Crystal; Symmetry; Functional; Electron effective mass [m_e]
CH5N5O6PbS; P-1; r2SCAN+rVV10; 8.40
SrCuVO4(OH); P212121; r2SCAN; 12.00
(N2H5)2(C6O4Cl2); P21/c; r2SCAN+rVV10; 9.80
C1 O3 Ra1; Pnma; r2SCAN; 0.85